First-principles data

| Compound | System | Theory | Remark | Result |
|---|---|---|---|---|
| β-phase Si$_3$N$_4$(0001) with surface group densities of 6.0 nm⁻² (NH$_2$) and 6.0 nm⁻² (NH) | reaction N-H* + N-SiHCl2* → (N)2SiHCl* + HCl (later ligand exchange; following N-H* + SiHCl3 → N-SiHCl2* + HCl; the grafted Si is bonded to one NH of the surface), 1.50 nm² cell | rev-vdW-DF2//r2SCAN+rVV10 | r2SCAN+rVV10 missed its lab check on barriers; a higher saddle may lie on the way; the saddle covers only a later part of the step; the saddle covers only part of the step | ΔE‡_rev (adsorbed products) 0.29 eV |
| a-In–Ga–Zn–O with cation ratio In:Ga:Zn = 1:1:2 | O atom (bonded to 1 Ga and 2 Zn at 1.82 to 1.94 Å), defect-free, quenched sample 7 | LAK on r2SCAN geometries | such values missed their lab check; a learned potential made the glass | ¹⁷O quadrupole coupling constant (C_Q) 5.03 MHz |
| TiO$_2$ (rutile, P4₂/mnm, clean (110) surface) | ligand transfer O* + Hacnac → O-H* + acnac* (acnac = 4-iminopent-2-en-2-olate), which hands acnac to a top Ti atom (originally bonded to 5 O), 1.15 nm² cell | ωB97M-V//r2SCAN+rVV10 | not checked against measurements; sensitive to the slab's thickness | adsorption energy of the reactant in the initial state, negative when bound -2.19 eV; reaction energy from the separated reactants to the product -1.90 eV |
| the reaction CHN(C)CHCHN* → CHCHN* + CHNC* on Co/Si-terminated CoSi2(110) | - | rev-vdW-DF2 | this method missed its lab check; the surface itself rearranges; the barrier may be far too high, as the path may not begin at the reactant's lowest pose | transition-state energy relative to the adsorbed reactant 0.71 eV |
| reaction Al(C2H5)3* → Al(C2H5)2* + C2H5* on Al-terminated γ-TiAl(110) precovered with 7.3 Br per nm² | 1.37 nm² cell | optB88-vdW//rev-vdW-DF2 | the same calculation in rev-vdW-DF2 missed its lab check on clean surfaces' barriers; the layer has a lower arrangement that the search missed; the saddle has no imaginary mode on a rigid slab; the surface itself rearranges; may include a further rebuilding of the surface; any barrier to entering the layer is left out; the saddle is mainly another motion than the bond's breaking | transition-state level on the energy profile, with the gas-phase reactant as zero -1.07 eV |
| gallium mononitride (GaN) | v$_{\mathrm{Ga}}$-Ca$_{\mathrm{Ga}}$ pair, net spin 2 μB at charge +2 and 1 μB at charge +1 | HISS + one-dimensional multiphonon theory with HSE06 coupling | the same atoms are lower as another defect; such values missed their lab check badly, and real capture can be far faster | hole capture cross-section σ$_p$ at 300 K via direct multiphonon emission, defect charge q = +1 before capture 4.7e-17 cm² |
| an O vacancy holding one H in amorphous Ga-Sn-Zn oxide (Ga:Sn:Zn = 1:2:4) | 6 sampled sites that can trap electrons, Fermi level at the conduction band minimum | r2SCAN | a learned potential made the glass; not checked against measurements | fraction of sites for which q = +1 is the stable charge state 100 % |
| MgZnO$_2$ (Pmc21) with 6.25% of the Zn sites occupied by In (1.3×10²¹ cm⁻³) | ordered alloy, periodic array of neutral dopants, at the undoped r2SCAN lattice, no spin-orbit coupling | TASK on r2SCAN geometries | the same calculation in HSE06 missed its lab check | a-axis optical mass m*$_{opt}$ (undoped host, rigid bands, same electron concentration) 0.502 mₑ; optical (conductivity) effective mass of electrons in the b direction (undoped host, RBA, same carrier density) 0.531 mₑ; Drude effective mass in the c direction of the dopant-free host with the same number of electrons in rigid bands 0.513 mₑ |
| surface obtained by adding 10.2 Cl atoms per nm² to pristine Si(100) with tilted dimers in p(2×2) order | one impact of a neutral 35 eV Ar atom, incident along the normal, aimed at a point 0.1 Å from the middle of the widest gap between the top atoms, on a line that passes 0.29 Å from Cl 1.1 Å below the top and 0.60 Å from Si 3.0 Å below the top, slab at 0 K, depths below the host's highest atom, negative above it | r2SCAN molecular dynamics | one trajectory, not a mean | nearest-neighbor distance d$_{NN}$ of the projectile at 45.7 fs 3.01 Å; nearest-neighbor distance d$_{NN}$ of the projectile at 68.7 fs 2.56 Å; nearest-neighbor distance d$_{NN}$ of the projectile at 104.6 fs 3.06 Å; nearest-neighbor distance d$_{NN}$ of the projectile at 142.7 fs 3.21 Å; nearest-neighbor distance d$_{NN}$ of the projectile at 220.7 fs 3.68 Å; nearest-neighbor distance d$_{NN}$ of the projectile at 259.5 fs 3.98 Å |
| SiH$_2$I$_2$(ads) → SiH$_2$I(ads) + I(ads) on Me-amd-precovered (1.9 nm⁻²) Ni/Si-terminated NiSi(111) | 1.54 nm² cell, Me-amd: N,N'-dimethylacetamidinate | RPBE//rev-vdW-DF2 | the saddle has no imaginary mode on a rigid slab; the layer rearranges into a higher form than its reference, and a lower one may exist; the search may have missed a lower arrangement of the layer; the barrier may be too low, as DFT didn't follow the whole path | transition-state level on the energy profile, with the gas-phase reactant as zero 0.43 eV |
| amorphous Zn$_2$SiO$_4$ network | reaction Si-O + H2 → Si-H + H-O of one molecule with one Si-O bond, lowest found in a search over such bonds | rev-vdW-DF2 on r2SCAN+rVV10 geometries | the same calculation in r2SCAN+rVV10 missed its lab check on reaction energies; a learned potential made the glass; the search is unsure in glasses with a metal; reducing the cations instead may be far more favourable | ΔE$_{rxn}$ (vs. free molecule + empty glass, negative = favourable) 0.28 eV |
| F-43m phase of SiGe with Zn-for-Si substitution at 6.25% of the Si positions (doping level 1.5×10²¹ cm⁻³) | ordered alloy, periodic array of neutral dopants, at the undoped r2SCAN lattice, no spin-orbit coupling | HSE06 on r2SCAN geometries | this method missed its lab check | plasma effective mass of holes (undoped host, rigid bands, same carrier density) 0.388 mₑ; unscreened intraband plasma energy ħω_p of the dopant-free host with the Fermi level rigidly shifted to the same hole density 3.23 eV |